DFT results

crystal & theory & remark & shortest bond from adsorbate B to surface Mo [Å] & shortest bond from adsorbate H to surface Mo [Å] & shortest bond from adsorbate Cl to surface Mo [Å] & B-H bond length within the adsorbate [Å] & B-Cl bond length within the adsorbate [Å] \\
\hline
BH2Cl adsorbed on Mo(111) & rev-vdW-DF2 & some starts fell apart, so it may be short-lived & 2.24 & 2.10 & 2.54 & 1.26 & 2.02 \\